DFT results

| crystal | space group | system | observed | theory | result |
|---|---|---|---|---|---|
| germanium oxide | Pbca | - | - | an optimally tuned hybrid (PBE-based, with a spin-orbit correction) | calculated direct–fundamental bandgap difference (optimally tuned hybrid functional) 0.01 eV |
| PbY$_3$BiSi$_3$O$_{13}$ | P6$_3$ | temperature: 300, mass of: Bi, mass: 88.9 | - | Boltzmann equation in PET-MAD, on a structure that the potential relaxed and DFT didn't, with Bi's mass set to 88.9 | orientationally averaged κ$_{ph}$ at T = 300 K from the BTE with a machine-learned force field and an artificial mass for one element 1.23 W/(m K); lattice thermal conductivity along the most conductive direction at 300 K from the Boltzmann transport equation (machine-learned potential, atomic mass of one element changed) 1.77 W/(m K); smallest eigenvalue of κ$_{lat}$ (MLIP, phonon BTE, T = 300 K, one element's mass altered) 0.96 W/(m K); κ$_{lat}$ anisotropy (max/min) at 300 K from the phonon BTE using an ML potential, with mass substitution on one element 1.84; isotopically pure κ$_{lat}$ at 300 K (orientational average, phonon BTE, machine-learned force field, mass substitution on one element) 1.23 W/(m K); mean frequency-normalised phonon broadening at 300 K from Boltzmann transport using an ML force field with one element's atomic mass artificially changed 4.59 % |
| NiP4F12 | I-43m | - | - | HSE | calculated band gap 6.31 eV |
| L11 CoPt | - | - | CoPt (phase not stated): Young's modulus = 196.13 GPa (tempered after quenching, partly ordered) | r²SCAN | shear modulus G 109 GPa; tensile modulus 282 GPa |